Simulation summary

Ge dangling bond (backed by three O) with added H near the interface of nitrided GeO2 on Ge(001), 5.1 Å into the amorphous GeO2 from interface 1 by DFT (r2SCAN) (remark: one site in one model; a lower structure may be missing; not checked against measurements) -> binding energy (positive if bound) relative to interstitial H 5.1 Å into the amorphous GeO2 (Fermi level at the CBM of Ge) 1.21 eV